CuGe2As3 (space group Cm)
functional: DFT (LDA)
density of states within about 0.4 eV of the Fermi level: 0.129 states/eV per atom

Pb7S3Se2Te2 (space group P1), As substituting for Se (site 2 of 2), 1 in 4
functional: DFT (PBEsol)
lattice constant a: 4.281 Å
lattice constant b: 9.673 Å
lattice constant c: 10.58 Å
mean distance from the doped site to its 6 nearest neighbours: 2.952 Å
change in volume per atom: -0.863 %

La2CuGa4Al3 (space group P-4m2)
functional: r²SCAN+rVV10
remark: doubtful: the average over energy may be far from the value at the Fermi level itself, and can even change the other way
density of states within about 0.4 eV of the Fermi level: 0.277 states/eV per atom

GeSb2Te4 (space group R3m), Ti substituting for Ge, 1 in 7
functional: hybrid DFT (HSE06)
calculated widest gap near the Fermi level: 0.454 eV
net spin moment of the cell: 2 μB
largest spin moment on one atom: 1.009 μB

NaHgPbSb (space group F-43m), substitutional Bi on the Sb site (Bi_Sb), 1 of 8 replaced
functional: OFR2
calculated gap between filled and empty levels: 0.000 eV

Ca2IrPt3Al4 (space group C222)
functional: DFT (r2SCAN)
lattice constant a: 5.985 Å
lattice constant b: 5.987 Å
lattice constant c: 10.27 Å

Cu$_3$Sn (space group P6$_3$/mmc), rhenium on the tin site, 1/6 substitution
functional: DFT (r2SCAN)
density of states within about 0.4 eV of the Fermi level: 0.374 states/eV per atom

ZrRh3Ge2 (space group P63/mmc), (10-10) surface, 3.7 Å film
functional: DFT (LDA)
work function: 4.86 eV

Hf2Ti5N7 (space group R-3m)
functional: r²SCAN+SOC
density of states within about 0.4 eV of the Fermi level: 0.388 states/eV per atom

ZrNi2Sn (10-10) (space group P63/mmc), slab thickness = 11.0 Å
functional: GAM
remark: doubtful: it includes the strain energy of another functional's geometry
surface energy: 2.27 J/m²

Sr2Fe2OS2F2 (space group I4/mmm), neutral native O interstitial (O_i), cell size N_atoms = 36
functional: PBEsol+DMFT
largest lasting moment of a d shell in the paramagnet: 3.759 μB
largest instantaneous moment of a d shell: 3.795 μB

ScCu4Al (space group F-43m), substitutional Ga on the Al site (Ga_Al), 1 of 4 replaced
functional: HSE03
density of states within about 0.4 eV of the Fermi level: 0.227 states/eV per atom

BaRhBiO6 (space group P312), neutral native O interstitial (O_i), 27-atom host supercell, chemical potentials taken from the elemental phases
functional: vdW-DF2
remark: doubtful: it includes the strain energy of another functional's geometry
defect formation energy: 0.98 eV

NbNi (space group P4/mmm), (110) surface, 13.4 Å film
functional: HSE12s
work function: 3.98 eV

Y2VAsO8 (space group I-4)
functional: DFT (r2SCAN)
bulk modulus: 158 GPa

PdNiGe (space group P4/nmm), Au substituting for Ge, 1 in 8
functional: DFT (PBEsol)
lattice constant a: 3.575 Å
lattice constant c: 6.336 Å
mean distance from the doped site to its 9 nearest neighbours: 2.631 Å
change in volume per atom: 1.552 %

Y3AgIn5 (space group P31m), neutral H at an interstitial site (H_i), cell size N_atoms = 27
functional: hybrid DFT (HSE06)
density of states within about 0.4 eV of the Fermi level: 0.364 states/eV per atom

Ga2Al2NP3 (space group Cm), (010) surface, 9.1 Å film
functional: DFT (LDA)
ionization potential: 5.49 eV

FeCoGa (space group I4mm), (100) surface, 5.7 Å film
functional: DFT (PBEsol)
calculated band gap: 0.00 eV

La4SiAs2Se (space group P2/m), substitutional P on the Si site (P_Si), 25% P doping
functional: r²SCAN+SOC
remark: doubtful: the average over energy may be far from the value at the Fermi level itself, and can even change the other way
density of states within about 0.4 eV of the Fermi level: 0.214 states/eV per atom

MgCd3Zn2Te2S4 (space group Cm)
functional: DFT (r2SCAN)
mean electron mass: 0.17 electron masses

IrGa4Al (space group I4/mcm)
functional: hybrid DFT (HSE06)
calculated band gap: 0.00 eV

Zr4AlC3 (space group P63/mmc), neutral C monovacancy (V_C) (site 2 of 2), cell size N_atoms = 48
functional: DFT (r2SCAN)
density of states within about 0.4 eV of the Fermi level: 0.292 states/eV per atom

NiTi2O5 (space group Cmcm)
functional: GAM
largest spin moment on one atom: 1.517 μB

Ti3Mo2 (space group R-3m), (0001) surface, 13.7 Å film
functional: DFT (PBEsol)
work function: 3.73 eV

Mg4Pb4Te3SSe4 (space group P1)
functional: hybrid DFT (HSE06)
volume: 26.5 Å³ per atom

CaPdNiP2 (100) (space group I-4m2), slab thickness = 6.0 Å
functional: HISS
calculated band gap: 0.00 eV

Hg3SSe2 (space group Cm)
functional: DFT (LDA)
calculated gap between filled and empty levels: 0.000 eV

SrGa3Al4 (space group P4/mmm)
functional: DFT (r2SCAN)
lattice constant a: 4.502 Å
lattice constant c: 7.952 Å

In3Ga3S8 (space group Imm2), neutral S monovacancy (V_S) (site 2 of 4), 28-atom host supercell, chemical potentials taken from the elemental phases
functional: SevenNet-l3i5 (machine-learned potential)
defect formation energy: 0.86 eV

Ag2Te3 (space group Immm), (010) surface, 8.7 Å film
functional: HISS
remark: doubtful: it includes the strain energy of another functional's geometry
surface energy: 0.39 J/m²

GaAlNAs (space group Cm), substitutional Sn on the Ga site (Sn_Ga) (next to 3 N), 1 of 9 replaced
functional: DFT (LDA)
remark: doubtful: it includes the strain energy of another functional's geometry
substitution energy: 1.30 eV